compound & space group & case & theory & remark & result \\
\hline
pyrite-type GeN$_2$ & - & (001) face, 11.7-Å-thick slab & DFT-r2SCAN & - & electron affinity 3.58 eV \\
MgLa2Cu4Si3 & P-4m2 & Hg substituting for Mg, 1 in 4 & DFT-PBEsol & - & substitution energy 0.14 eV \\
InGaAlP3 & Cc & - & v2-sregTM & doubtful & mean electron effective mass 0.36 m_e \\
tetragonal SrMg$_2$PtGe & I4mm, #107 & (100) face, 6.6-Å-thick slab & DFT-r2SCAN & - & surface energy 1.08 J/m2 \\
orthorhombic Cr$_3$FeCo$_4$ & Fmm2, #42 & - & MEAM (force field) & - & volume 11.4 Å³/atom \\
orthorhombic In$_4$N$_2$PSb & Amm2, #38 & point defect Sn$_{\mathrm{Sb}}$, substituted fraction x = 1/4 & DFT-r2SCAN & - & lattice constant a 3.785 Å; lattice constant b 7.947 Å; lattice constant c 11.64 Å; mean distance from the doped site to its 4 nearest neighbours 2.819 Å; change in volume per atom -0.910 % \\
vacancy-ordered double perovskite Cs2TeBr6 & Fm-3m & Cl substituting for Br, 1 in 24 & PBEsol+D3 & - & substitution energy -0.11 eV \\
tetragonal Tl$_2$ZnSiTe$_4$ & I-42m, #121 & point defect V$_{\mathrm{Tl}}^{0}$, 32-atom supercell, referenced to the pure elements & MACE-MPA-0 (machine-learned potential) & - & formation energy 0.74 eV \\